{"formula": "Rh2O3(II)-type In2O3", "xc": "Boltzmann equation in r2SCAN", "off-diagonal share of the lattice thermal conductivity at 300 K from r2SCAN Boltzmann transport [%]": 4.00, "κ_L anisotropy (max/min) at 300 K from the r²SCAN phonon BTE": 1.02, "κ_lat along the lowest-conductivity axis (T = 300 K, BTE, r²SCAN) [W m⁻¹ K⁻¹]": 11.72, "average relative linewidth ⟨Γ/ω⟩ at 300 K from the r2SCAN phonon Boltzmann equation [%]": 1.90, "r2SCAN BTE lattice thermal conductivity at 300 K, averaged over x, y and z [W m⁻¹ K⁻¹]": 11.83, "isotropically averaged lattice contribution to the thermal conductivity for a crystallite size of 20 nm at 300 K (DFT, r2SCAN) [W m⁻¹ K⁻¹]": 3.83, "experiment": "In2O3 (cubic, Ia-3): thermal conductivity 13.09 W/(m K) (single crystal, 298 K)"}
{"formula": "spinel ZnCr2O4", "xc": "r2SCAN, Reuss's bound at 300 K", "B_R (300 K, r2SCAN) [GPa]": 193.6, "experiment": "bulk modulus 183.1 GPa (spinel)"}